DFT (PBEsol) predicts that YNiHgGe$_{2}$ in I$\bar{4}$m2 (ε$_{biax}$ = +0.75% in the (001) plane) has a lowest zone-centre optic mode frequency (negative when imaginary) of 14.72 cm⁻¹. vdW-DF2 gives Ba$_{2}$Mg in I4/mmm an average volume per atom of 50.9 Å³ per atom. DFT (r2SCAN) gives AcKSe$_{2}$ in R$\bar{3}$m (ε$_{biax}$ = -1% in the (0001) plane) a strain perpendicular to the (0001) plane of 0.845 %. DFT (r2SCAN) predicts that Na2AgI3 in Immm has an average volume per atom of 31.9 Å³ per atom. r2SCAN+D3(BJ) predicts that La$_{2}$TeSeCl$_{2}$ in Pmm2 has a computed band gap E$_{g}$ of 2.48 eV. hybrid DFT (HSE06) gives TiZnAg₂S₃Te in Cm, No. 8 a computed band gap E$_{g}$ of 1.30 eV. PET-MAD-S 1.6 (machine-learned potential) gives Cd$_{2}$SeTe in P3m1 an average volume per atom of 31.9 Å³ per atom. DFT (r2SCAN) gives MgSnBr$_{6}$ in R$\bar{3}$ an average volume per atom of 28.9 Å³ per atom. DFT (PBEsol) predicts that AlNi$_{4}$Sb in F$\bar{4}$3m has a lowest zone-centre optic mode frequency (negative when imaginary) of -106.1 cm⁻¹. DFT (PBEsol) gives AgSbO$_{2}$ in C2/c (in the NaSbO$_{2}$ lattice) a lowest zone-centre optic mode frequency (negative when imaginary) of 36.15 cm⁻¹. DFT (PBEsol) predicts that La$_{4}$Se$_{3}$O in Pm$\bar{3}$m has an average volume per atom of 25.1 Å³ per atom. PET-MAD-S 1.6 (machine-learned potential) gives Ca2AuN in R3m a VRH shear modulus G of 31.64 GPa, an E$_{VRH}$ of 81.05 GPa, a single-crystal elastic constant C11 of 102.8 GPa, a single-crystal elastic constant C12 of 38.32 GPa, a single-crystal elastic constant C13 of 40.33 GPa and a single-crystal elastic constant C33 of 112.0 GPa.